Computed values

Zn2AlVN4 (I-4) was studied in r²SCAN, where its compression modulus equals 183 GPa.
In4Al4SbAs7 (P2221) was studied in r2SCAN+rVV10, where its compression modulus equals 66 GPa.